Formula & Space group & System & Theory & Remark & Result \\
\hline
Pb₂AgCuLu₂(10-12) surface & P3m1 & - & r²SCAN & on the Cu side of (10−12), nearest to Cu & energy of CH4's fragments side by side in r2SCAN -0.81 eV \\
SnZrCu₂(11-20) surface & P6₃/mmc & - & r²SCAN & on (11−20), nearest to Cu and Zr & energy of CH4's fragments side by side in r2SCAN -0.33 eV \\
HfTaN2 & R-3m & (10-14) surface & r²SCAN & on (10−14), nearest to N and Ta & energy of CH4's fragments side by side in r2SCAN 0.74 eV \\
PbAgLa(10-12) surface & P6₃mc & - & r²SCAN & on the Ag side of (10−12), nearest to Ag and La & energy of CH4's fragments side by side in r2SCAN 0.03 eV \\
L21 InNi₂Sc(110) surface & - & - & r²SCAN & on (110), nearest to Ni & energy of CH4's fragments side by side in r2SCAN 0.06 eV \\
PtPr(010) surface & Cmcm & - & r²SCAN & on (010), nearest to Pr and Pt & energy of CH4's fragments side by side in r2SCAN -0.04 eV \\
RhNiGe(11-21) surface & P-62m & - & r²SCAN & on the NiGe side of (11−21), nearest to Ni & energy of CH4's fragments side by side in r2SCAN -0.25 eV \\
Ru₂ThP₂(001) surface & I4/mmm & - & r²SCAN & on the Th side of (001), nearest to Th & energy of CH4's fragments side by side in r2SCAN -1.10 eV \\
NiEuGe₂(010) surface & Cmcm & - & r²SCAN & - & energy of CH4's fragments side by side in r2SCAN -0.54 eV; adsorption energy of whole CH4 in r2SCAN -0.07 eV \\
Sc2Ni2PbBi & P-4m2 & (001) surface & r²SCAN & on the Ni side of (001), nearest to Ni & energy of CH4's fragments side by side in r2SCAN -0.60 eV \\
TmCuGe & P63mc & (10-12) surface & r²SCAN & on the Cu side of (10−12), nearest to Cu & energy of CH4's fragments side by side in r2SCAN -0.36 eV \\